Tm2GeTe (R-3m, rhombohedral), (10-17) surface by r2SCAN -> surface energy σ 0.85 J/m²
Sr2Sb2O7 (P-1, triclinic) by HSE06 -> theoretical minimum direct band gap 3.57 eV
Cu16Cd7GeSi8Se24S8 (Cm, monoclinic), (001) surface by r2SCAN -> surface energy σ 0.64 J/m²
Zr4CuO2 (P63/mmc, hexagonal), (0001) surface by r2SCAN -> surface energy σ 1.03 J/m²
Ca2InPN4 (Pmn21, orthorhombic) by HSE06 -> net spin moment 0.00 μB per atom
Te2SeO7 (Pmn21, orthorhombic), orbitals: O Se Te by r2SCAN+D3 -> monolayer CBM Te(p) fraction 43 %
Y15MnO16(O2)8 (Cm, monoclinic) by r2SCAN -> elastic shear modulus 60 GPa, modulus of elasticity 158 GPa
Hf7VO16 (P1, triclinic) by r2SCAN0 -> theoretical VBM–CBM gap 4.62 eV